TM gives a neutral Hf self-interstitial (Hf(i)) in Hf3Si2 (P4/mbm) (in the hafnium-rich limit, using a cell of 30 atoms) (remark: doubtful: it includes the strain energy of another functional's geometry) a formation energy of 5.52 eV.
DFT (r2SCAN) gives a neutral La vacancy (11-fold site) in LiLa3Ti4O12 (Cm) (40-atom cell, from the pure elements) a formation energy of 4.22 eV.